crystal & system & theory & average in-plane Young's modulus of the sheet [N/m] \\
\hline
Al2SeS & 2D slab & MACE-MPA-0 (machine-learned potential) & 71.01 \\
TiSeTe & 2D slab & DFT (PBEsol) & 15.84 \\
MoS2 & sheet & DFT (PBE) & 124.1 \\
Hf2S3Se & 2D slab & DFT (PBEsol) & 77.18 \\
Mo2SSe3 & 2D slab & GFN1-xTB (tight binding) & 75.34 \\
WSSe & 2D slab & DFT (PBE) & 128.9 \\
WS2 & 2D slab & PET-MAD-S 1.6 (machine-learned potential) & 139.9 \\
SnS2 & 2D slab & DFT (PBEsol) & 91.11 \\
Ge & 2D slab & PET-OMat-S (machine-learned potential) & 32.26 \\
BiSbTe3 & sheet & DFT (PBE) & 51.77 \\
WMoTe4 & sheet & DFT (PBE) & 82.04 \\
PbSe & 2D slab & DFT (PBEsol) & 53.26 \\